First-principles data

When Zn substituting for Ag in Fe2AgS3 (Cmce) (1 in 4) is calculated with DFT-r2SCAN, the electronic DOS in a window of about ±0.4 eV centered on the Fermi energy is 0.697 states/eV per atom. When a neutral missing Fe atom (VFe) (site 1 of 3) in Fe$_5$NiB$_6$ (Amm2, no. 38) (periodic cell with 36 atoms) is calculated with DFT-HSE06, the electronic DOS in a window of about ±0.4 eV centered on the Fermi energy is 0.229 states/eV per atom, the spin polarization near E$_F$ is -21.24 %, the net spin magnetisation per cell is 28.09 μB and the maximum atom-resolved spin moment is 2.372 μB.